compound & space group & system & experiment & theory & remark & magnetic moment [μB/atom] \\
\hline
D019 Fe$_3$Ga & P6$_3$/mmc & ferromagnetic alignment & - & PBEsol+SOC & - & 1.6 \\
Fe$_3$Pt$_2$PdNi$_6$ & Pmm2 & - & - & HSE12s & doubtful: the cell isn't fully relaxed & 1.4 \\
Co$_6$ZnGe & P4/mmm & FM & - & LDA & - & 0.9 \\
triiron aluminide & I4/mmm & - & Fe3Al (Fm-3m): saturation moment per atom = 1.3 μB & OFR2 & - & 1.5 \\
Ru$_2$Co$_3$PtAl$_6$ & P4/mmm & - & - & r2SCAN & - & 0.1 \\
ScBiFe2O6 & R3 & spins ferromagnetic & - & rVV10+U & - & 1.0 \\
HfTiCl6 & Fm-3m & - & - & r2SCAN & - & 0.2 \\
U$_2$NBiTe$_2$ & P$\bar{4}$m2 & - & - & PBEsol & - & 0.8 \\
Fe$_2$Co$_3$ & P3m1 & uniaxial strain ∥ [0001]: -2% & - & PBEsol & doubtful & 1.9 \\
CoSi$_4$O$_{10}$ & P4/ncc & - & - & rVV10 & - & 0.2 \\
neptunium trifluoride & P6$_3$/mmc & - & - & PBEsol+SOC & - & 0.9 \\
Rh$_5$Ni$_2$ & I4/mmm & at 6 GPa & - & r2SCAN & - & 0.3 \\